Computed values

r2SCAN with HSE06 band edges predicts that aluminum on the indium site in ordered In0.5Al0.5P in P-4m2 (in the growth that favours it most) has a ΔHf (EF = E_VBM + Eg/2) of 0.00 eV. r2SCAN with HSE06 band edges gives interstitial H in zinc-blende GaP in F-43m (in the growth that favours it most) a ΔHf (EF = E_VBM + Eg/2) of 2.30 eV. r2SCAN with HSE06 band edges predicts that interstitial hydrogen in γ-B3BiO6 (in the growth that favours it most) has a ΔHf (EF = E_VBM + Eg/2) of 0.76 eV. r2SCAN with HSE06 band edges gives a vacancy on the vanadium sublattice in orthorhombic BiO4V (in the growth that favours it most) (remark: further charges may be stable) a ΔHf (EF = E_VBM + Eg/2) of 4.29 eV. r2SCAN with HSE06 band edges gives N on Ge's site in Ge2ON2 in Cmc21 (in equilibrium with the phases into which the crystal would decompose) a ΔHf (EF = E_VBM + Eg/2) of 7.94 eV. r2SCAN with HSE06 band edges predicts that a carbon-for-oxygen substitution in O5Te2 in P21 (site 2a at 0.03 0.65 0.1, in equilibrium with the phases into which the crystal would decompose) (remark: further charges may be stable) has a ΔHf (EF = E_VBM + Eg/2) of 5.97 eV. r2SCAN+rVV10 with HSE06 band edges gives a strontium interstitial in Ra2SrSe3 (radium strontium selenide) in P-3m1 (in the growth that favours it most) a ΔHf (EF = E_VBM + Eg/2) of 0.70 eV. r2SCAN with HSE06 band edges gives Ge on As's site in Ca5Ga2As6 in Pbam (site 4h at 0.02 0.41 0.5, in the growth that favours it most) (remark: further charges may be stable) a ΔHf (EF = E_VBM + Eg/2) of 0.47 eV.